Simulation summary

DFT-PBEsol predicts that polar orthorhombic (Pca21) HfO2 with Y on 6.25% of the cation sites and Mo on 3.12% of the cation sites (stress-free, one quasi-random Hf29Y2MoO64 cell, uniform polarization reversal through the tetragonal structure) (remark: not checked against measurements) has an energy difference between the reversed and initial states at fixed dopant positions of -6.2 meV per formula unit and a spontaneous polarization Ps (half the switched charge along c) of 53.4 μC/cm2.